ordered MoSe1.5Te0.5, two-dimensional structure by HSE06 → calculated band gap 1.82 eV
orthorhombic ordered Hf0.25Zr0.75O2 (Immm, orthorhombic), Pd_Zr defect (site 1 of 2), 1/6 substitution by PBE → lattice parameter along the a axis 6.487 Å, cell parameter along the b axis 6.862 Å, c-axis lattice parameter 6.903 Å, ⟨d_NN⟩ (dopant site, 6-fold coordination) 2.067 Å, relative change in mean atomic volume -1.609 %
monoclinic Pd3CoV3TiSi4 (Pm, monoclinic) by PBEsol → average distance between Co and its 4 nearest neighbours 2.301 Å, average distance between Pd and its 4 nearest neighbours 2.387 Å
triclinic AlGaO3 (P1, triclinic), Al_Ga⁰ defect (6-fold site), pure-element reservoirs, 30-atom supercell by PBEsol → formation energy -2.98 eV
tetragonal LaC2(001) surface (I4/mmm, tetragonal), 16.3 Å slab by PBEsol → surface formation energy 0.93 J m-2
Mg3Zn3GaAl3O12 (Cm) by PBE → hole conductivity effective mass (directional harmonic mean) 1.822 m_e, enthalpy of mixing ΔH_mix from the Cm end members Zn6GaAl3O12 and Mg6GaAl3O12 -4.425 meV per atom
monoclinic GaIn3PAs2Sb (Pm, monoclinic) by PBEsol → average distance between Ga and its 4 nearest neighbours 2.534 Å, average distance between In and its 4 nearest neighbours 2.646 Å
tetragonal Ru2TaTi(110) surface (P4/mmm, tetragonal), 4.4 Å slab by PET-MAD-S 1.6 (machine-learned potential) → surface formation energy 2.40 J m-2
tetragonal PbSrGe2O6 (P4/mmm, tetragonal) by revTPSS (remark: doubtful) → DOS near E_F (about ±0.4 eV) 0.013 states/eV per atom
triclinic Hg2CdZn3S6 (P1, triclinic) by PET-OMat-S (machine-learned potential) → atomic volume 23.2 Å³/atom
trigonal Ni2Pd(10-10) surface (P-3m1, trigonal), 4.6 Å slab by PBE → WF 4.81 eV
Ru2GaAl (P4/mmm), (110) surface, 8.4 Å film by PBEsol → surface formation energy 2.26 J m-2
tetragonal SiO2(110) surface (I-4, tetragonal), 18.8 Å slab by CHGNet 0.3.0 (machine-learned potential) → surface formation energy 1.58 J m-2; vs observed: SiO2 (amorphous): mean surface energy = 0.26 J/m² (siloxane (Si-O-Si) surface)
CuO, two-dimensional structure by PBEsol → DOS near E_F (about ±0.4 eV) 0.455 states/eV per atom
NaTl-type LiCd (Fd-3m), (111) surface, 7.8 Å film by PBEsol (remark: doubtful: it includes the strain energy of another functional's geometry) → surface formation energy 0.72 J m-2
YScIn2N4 (R-3m), neutral Sc-on-Y antisite, 32-atom cell, from the pure elements by AM05 (remark: doubtful: it includes the strain energy of another functional's geometry) → formation energy -0.02 eV
orthorhombic MoWTa(010) surface (Fmm2, orthorhombic), 11.5 Å slab by PBE → mean NN distance 2.732 Å, film thickness t from the outermost nuclear positions 9.257 Å, closest atom–atom distance 2.694 Å
AlB2-type TaB2, Hf_Ta defect, doped at 1 in 8, biaxially strained by +0.75% in the (0001) plane by PBE → energy of substitution -1.10 eV
Mo2NiB2 (Immm), (010) surface, 4.5 Å film by r²SCAN → DOS near E_F (about ±0.2 eV) 0.274 states/eV per atom
Bi2Sb2S3Te3, V_Te⁰ defect (site 2 of 3) in a sheet, calculated in a cell of 20 atoms by optB88-vdW (remark: doubtful) → WF 5.54 eV
hexagonal VPBr (P6_3mc, hexagonal), Cl_Br defect, 1/8 substitution by PBE+D3(BJ) → total spin moment per cell 3.602 μ_B, highest spin moment of any atom 0.335 μ_B
GaAlPSb (Cm), under -1.5% of biaxial strain in the (10-10) plane (on the ordered crystal's own axes) by PBEsol → lattice parameter along the a axis 7.148 Å, cell parameter along the b axis 4.026 Å, c-axis lattice parameter 7.043 Å
monoclinic AlGaIn2Se6 (Cm, monoclinic), two-dimensional structure, 2-layer stack by HSE06@PBE → calculated band gap 1.82 eV
trigonal Sn2AuPt(11-20) surface (P-3m1, trigonal), 6.4 Å slab by PET-OMAD-S (machine-learned potential) → surface formation energy 0.95 J m-2